- C5H6N2O5 [P-1]: r²SCAN+rVV10 shear modulus 10.1 GPa, Young's modulus 26.4 GPa, Poisson ratio 0.30, density 1.83 g/cm³, hydrostatic bulk modulus 15.1 GPa, universal anisotropy index 11
- BaRhAs [P213]: r²SCAN+rVV10 volume 24.6 Å³ per atom